Calculated properties

| Formula | Space group | Functional | Density of states at the Fermi level [per eV per atom] |
|---|---|---|---|
| Sc6P5Cl | C2/m, no. 12 | r2SCAN | 0.30 |
| ScRhGa | P-62m, no. 189 | r2SCAN | 0.59 |
| Y2IrB6 | Pbam, no. 55 | r2SCAN | 0.26 |
| RuPt8 | I4/mmm, no. 139 | r2SCAN | 0.92 |